a (1 0 2̄)-oriented SrPt₃Ga₆ surface in P2₁/m was studied in r2SCAN, where its E_vac − EF equals 3.39 eV.
Within r2SCAN+U, Ni₁₇O₂₄ in P2/m is found to have a calculated band gap of 1.04 eV.
Within r2SCAN, LiSr4CeCd4As7 in R3m is found to have a calculated band gap of 0.26 eV.
a (0 0 1)-oriented Ac₂BeO₄ surface in P2₁/c was studied in r2SCAN, where its specific surface energy equals 0.98 J/m^2.
Y₇O₆F₉ in Pc was studied in r2SCAN, where its cell volume per atom equals 13.2 Å^3/atom.
CaSc₃O₂N₂ in Cmmm was studied in r2SCAN, where its lowest plasma energy Ep over electric-field directions equals 4.36 eV, its intermediate-to-maximum principal plasma frequency ratio equals 1, its flat-surface solar absorptance equals 49 %, its daylight transmittance at a film thickness of 10 nm equals 96 %, its −Re(ε)/Im(ε) at a wavelength of 633 nm equals 0.00 and its R(633 nm) equals 10 %.
Within r2SCAN, Sc₃ZrRh₄AsTe₃ in P4̄3m is found to have a crystal density of 7.52 g cm⁻³, a signed distance to the hull of all other phases (positive above) of 47 meV atom⁻¹ and a cohesive energy (E_coh) of 5.23 eV per atom.
BaMn₂OTe₂ in Imm2 was studied in r2SCAN+rVV10, where its cell volume per atom equals 27.5 Å^3/atom.
Ge4MoO11 in P-1 was studied in PBEsol, where its heat of formation equals -1.76 eV per atom.
GeAs₄ in R3̄m was studied in r2SCAN+rVV10, where its modulus of rigidity equals 48 GPa and its E-modulus equals 122 GPa.
Within r2SCAN+U, MnIr₂O₄ in Fd3̄m is found to have a heat of formation of -1.04 eV per atom.
GaGeCN in P3m1 (temperature: 300) was studied in Boltzmann equation in r2SCAN, where its r²SCAN-calculated mean κph at room temperature equals 179.5 W m⁻¹ K⁻¹, its lowest directional κL at room temperature (r2SCAN, phonon BTE) equals 162.77 W m⁻¹ K⁻¹, its anisotropy factor κ_lat(max)/κ_lat(min) at room temperature from the BTE with the r2SCAN meta-GGA equals 1.15, its mean fractional phonon linewidth at room temperature from r²SCAN Boltzmann transport calculations equals 0.20 % and its wave-like tunneling fraction of the lattice thermal conductivity at room temperature from the Boltzmann transport equation with r2SCAN equals 0.00 %.
ZnGeN2 in I-42d was studied in HSE06, where its calculated direct gap Eg^dir equals 3.02 eV, its crystal density equals 6.08 g cm⁻³ and its signed distance to the hull of all other phases (positive above) equals 9 meV atom⁻¹. When ZnGeN2 (Pna21) is measured, the band gap is 3.4 eV (photoluminescence).
Within an independent-particle absorption spectrum (r2SCAN, shifted to HSE06's gap), HfMo₆S₈ in P1 is found to have a zero-frequency birefringence at the independent-particle level of 0.229, a polarization anisotropy of the absorption onset of 0.07 eV, a static refractive index in the independent-particle approximation of 3.97, an electronic contribution to the relative permittivity at the independent-particle level of 15.79, a photovoltaic efficiency limit for an absorber thickness of 100 nm of 25.5 % and a calculated blueshift of the optical absorption onset from the electronic band gap of 0.18 eV.
PtAlSi in F4̄3m was studied in r2SCAN, for the best-conducting or the mean polarisation, where its lowest plasmon energy for the most conductive or the average polarisation equals 2.33 eV.
Within Boltzmann equation in r2SCAN+rVV10, Cu₆As₄S₉ in P2₁ (temperature: 300) is found to have an average lattice thermal conductivity at room temperature from the Boltzmann transport equation with r2SCAN of 3.04 W m⁻¹ K⁻¹, a lowest directional κL at room temperature (r2SCAN, phonon BTE) of 2.80 W m⁻¹ K⁻¹, an anisotropy factor κ_lat(max)/κ_lat(min) at room temperature from the BTE with the r2SCAN meta-GGA of 1.14, a mean relative phonon linewidth at room temperature (dispersion-corrected r2SCAN) of 2.8 % and a coherence fraction κC/(κP + κC) at room temperature in vdW-corrected r2SCAN of 9.00 %.